Computed values

Calculations on Pd3Ag in No. 65 with DFT (LDA) yield a DOS within ~0.2 eV of EF of 1.102 states/eV per atom and a mean Fermi speed of 3.386 10⁵ m/s.

With DFT-PBE, we obtain for Co2Au3 in No. 166 (cell parameters taken from Co2Cu3) a DOS within ~0.2 eV of EF of 0.882 states/eV per atom, a spin polarisation near the Fermi level of -68.50 % and a largest atomic spin magnetic moment of 1.538 μ_B.

With rVV10, we obtain for Cd2FeClBr5 in P3m1 (-1.5% biaxial strain in the (0001) plane) a DOS within ~0.2 eV of EF of 0.377 states/eV per atom, a spin polarisation near the Fermi level of -100 %, a largest atomic spin magnetic moment of 3.483 μ_B, a strain energy of 2.441 meV atom⁻¹ and a mean biaxial stress (tension positive) of -1.003 GPa.

Calculations on CoAl in No. 8 with DFT-PBE yield a DOS within ~0.2 eV of EF of 0.827 states/eV per atom, a spin polarisation near the Fermi level of -24.39 % and a largest atomic spin magnetic moment of 0.553 μ_B.

With MS2, we obtain for NiCu5 in No. 12 (-2.25% biaxial strain parallel to (001)) a DOS within ~0.2 eV of EF of 0.407 states/eV per atom, a strain energy of 14.24 meV atom⁻¹ and a mean biaxial stress (tension positive) of -9.248 GPa.

With DFT-PBE, we obtain for LaY in No. 156 a DOS within ~0.2 eV of EF of 1.569 states/eV per atom.

With DFT-PBEsol, we obtain for BaCd2S3 in No. 65 (under 1 GPa pressure) a DOS within ~0.2 eV of EF of 0.116 states/eV per atom.

With DFT-PBEsol, we obtain for TiMoRe2 in No. 225 ((110) in-plane biaxial strain of -3%, no out-of-plane cell relaxation) a DOS within ~0.2 eV of EF of 0.390 states/eV per atom, a mean Fermi speed of 4.143 10⁵ m/s, a strain energy of 64.42 meV atom⁻¹ and a mean biaxial stress (tension positive) of -24.55 GPa.

Calculations on SrTl in Pm-3m (+2.4% biaxial strain in the (001) plane) with DFT-PBEsol yield a DOS within ~0.2 eV of EF of 0.580 states/eV per atom, a mean Fermi speed of 7.641 10⁵ m/s and a mean biaxial stress (tension positive) of 1.263 GPa.

With DFT-PBE, we obtain for Ti2NiSi in No. 119 (cell parameters taken from Mn2NiSi) a DOS within ~0.2 eV of EF of 0.687 states/eV per atom, a mean Fermi speed of 2.335 10⁵ m/s and a largest atomic spin magnetic moment of 0.000 μ_B.

With DFT (LDA), we obtain for NiSi in No. 59 a DOS within ~0.2 eV of EF of 0.264 states/eV per atom and a mean Fermi speed of 6.000 10⁵ m/s.

With DFT-PBEsol, we obtain for γ-CuTi-type TiAg (+0.75% axial strain in the [001] direction) a DOS within ~0.2 eV of EF of 0.513 states/eV per atom, a mean Fermi speed of 3.484 10⁵ m/s, a strain energy of 0.248 meV atom⁻¹ and a longitudinal stress in uniaxial tension (+) or compression (−) of 0.611 GPa.

With DFT-PBEsol, we obtain for RuPd2Ni3Si3 in Amm2 (+3% biaxial strain in the (001) plane) a DOS within ~0.2 eV of EF of 0.519 states/eV per atom, a strain energy of 17.32 meV atom⁻¹ and a mean biaxial stress (tension positive) of 7.162 GPa.

Calculations on MoNbN2 in No. 123 with DFT-PBE yield a DOS within ~0.2 eV of EF of 0.591 states/eV per atom.

Calculations on TaTi3Si3Ge in No. 6 (shear strain of +3.6% between the [100] and [010] directions) with DFT-PBEsol yield a DOS within ~0.2 eV of EF of 0.596 states/eV per atom, a strain energy of 4.137 meV atom⁻¹ and a shearing stress (τ) of 2.476 GPa.

Calculations on ordered Si0.5Sn0.5 in No. 221 with r2SCAN+rVV10 (remark: doubtful) yield a DOS within ~0.2 eV of EF of 0.503 states/eV per atom.

Calculations on LaCoO3 in No. 74 (non-spin-polarized) with DFT-PBE (remark: doubtful) yield a DOS within ~0.2 eV of EF of 0.429 states/eV per atom.

Calculations on Rb2PdAgF6 in Fm-3m (on the lattice of K2PdAgF6) with vdW-DF-cx yield a DOS within ~0.2 eV of EF of 0.377 states/eV per atom.

Calculations on MoPdGe in No. 129 (cell parameters taken from IrPdGe) with PW91 yield a DOS within ~0.2 eV of EF of 0.814 states/eV per atom.

With DFT (r2SCAN), we obtain for NiGe in P213 a DOS within ~0.2 eV of EF of 0.353 states/eV per atom.

With DFT-PBE, we obtain for Sr2ZrNbO6 in No. 123 (under 1.5 GPa pressure) a DOS within ~0.2 eV of EF of 0.212 states/eV per atom.

Calculations on Pd2Zn3 in No. 123 (cell parameters taken from Pd2Cu3) with DFT-PBE yield a DOS within ~0.2 eV of EF of 0.268 states/eV per atom.

With DFT-PBE, we obtain for TiTaSiGe in No. 47 a DOS within ~0.2 eV of EF of 0.480 states/eV per atom.

With PBE+D3(BJ), we obtain for hexagonal Sb2Te (remark: doubtful) a DOS within ~0.2 eV of EF of 0.085 states/eV per atom.

With DFT-PBE, we obtain for BiSbO4 in No. 115 a DOS within ~0.2 eV of EF of 0.261 states/eV per atom.

Calculations on TaW7 in No. 65 with DFT (r2SCAN) yield a DOS within ~0.2 eV of EF of 0.367 states/eV per atom.

With AM05, we obtain for PbSnPBi in No. 160 a DOS within ~0.2 eV of EF of 0.382 states/eV per atom and a mean Fermi speed of 7.168 10⁵ m/s.

With BLYP, we obtain for HfRuSi4 in No. 38 (under 4 GPa pressure) (remark: doubtful) a DOS within ~0.2 eV of EF of 0.125 states/eV per atom.

With WC, we obtain for β-brass (CuZn) in Pm-3m a DOS within ~0.2 eV of EF of 0.246 states/eV per atom and a mean Fermi speed of 12.89 10⁵ m/s.

With DFT-PBEsol, we obtain for La3Sc2As5 in No. 12 (under 6 GPa pressure) a DOS within ~0.2 eV of EF of 0.163 states/eV per atom.

Calculations on Zr5CN4 in No. 166 with DFT (LDA) yield a DOS within ~0.2 eV of EF of 0.303 states/eV per atom.

Calculations on BaFe2S4 in No. 87 with DFT-PBE (remark: doubtful: the average over energy may be far from the value at the Fermi level itself, and can even change the other way) yield a DOS within ~0.2 eV of EF of 0.619 states/eV per atom.